DFT results

Task: estimate the PBEsol result for a (100)-oriented surface of FeCoNi (space group #12) (18.1 Å thick layer).
Answer: magnetic moment 1.6 μB per atom